First-principles data

compound; case; functional; remark; permeation activation energy E_P (maximum along the most favorable pathway through the glass, measured from the free gas) [eV]; migration barrier from the lowest-energy site to the highest saddle point on the most favorable path through the glass [eV]
amorphous GeSe2; one HF molecule, at one cell's bottleneck, centred 2.47 Å from the nearest atom of the undisturbed glass, closest contact H to Se 2.36 Å; r2SCAN on r2SCAN+rVV10 geometries; "not checked against measurements; a learned potential made the glass; what the saddle joins is unconfirmed; the top is approximate, as no saddle converged"; 0.09; 0.52